DFT results

Compound, Case, Theory, Remark, O 1s BE shift (initial state only) vs. mean O BE of the defect-free film [eV], "ΔE_B(O 1s, initial state) with respect to the same site in the defect-free cell [eV]"
amorphous InGaZnO4 (cooled at 270 K/ps), "O atom (bonded to 1 In and 3 Zn; 2.87 Å from the defect) at interstitial H (charge -1; as H on metal; nearest metals Zn at 1.6 Å, In at 1.8 Å, Ga at 2.5 Å, Zn at 3.0 Å and In at 3.2 Å)", r²SCAN, "not checked against measurements; a learned potential made the glass; usually not the lowest form at this charge; without the cell's charged background, about 0.2 eV higher per unit of positive charge; with the core hole its sign may differ", 0.28, -0.04
amorphous In-Ga-Zn oxide (In:Ga:Zn = 3:1:2), "O atom (bonded to 2 In and 2 Zn; 3.29 Å from the defect) at interstitial H (charge -1; as a hydroxyl; nearest metals Zn at 2.4 Å, Zn at 2.4 Å, Zn at 2.5 Å, In at 2.8 Å and In at 2.9 Å)", r²SCAN, "not checked against measurements; a learned potential made the glass; metals trap two of the electrons, and in HSE06 such forms are almost never as stable as charge +1; without the cell's charged background, about 0.2 eV higher per unit of positive charge; with the core hole its sign may differ", -0.01, 0.01